First-principles data

r2SCAN+SOC predicts that monoclinic Au2CuSn3(100) [C2/m] (19.5 Å thin film) has a workfunction of 4.6 eV. HSE06 predicts that tetragonal ZrPd5In4(110) [P4/mmm] (7.1 Å thin film) has a workfunction of 4.4 eV. r2SCAN+rVV10 predicts that tetragonal ScNiC2(100) [P4/nmm] (8.3 Å thin film) has a workfunction of 3.8 eV. LDA predicts that the (11-20) surface of HfNiP [P63/mmc] (5.5 Å film) has a workfunction of 4.6 eV.